DFT results

r2SCAN+rVV10 gives Cs3IO (P63/mmc) an energy of formation of -1.50 eV per atom. DFT-r2SCAN predicts that YHfNi (P4/nmm) has an energy of formation of -0.32 eV per atom. DFT-HSE06 gives Ag2CuPS4 (I-4) a calculated least direct gap of 2.48 eV. DFT-r2SCAN gives the (51-2) surface of CaPd3P2 (C2/m) a surface energy of 1.08 J/m².